Simulation summary

RPBE//rev-vdW-DF2 predicts that the surface reaction C5H5* → cyclo[CCHCHCHCH]* + H* over Ir(100) has an activation energy from the adsorbed reactant of 1.33 eV.
RPBE//rev-vdW-DF2 predicts that HCOOH* decomposition to HCOO* + H* over Rh(111) in the presence of coadsorbed ethylcyclopentadienyl (EtCp) at 1.9 nm⁻² (supercell area of 1.57 nm²) (remark: the reactant is unbound in this method, so this means little) has an activation energy from the adsorbed reactant of 0.21 eV.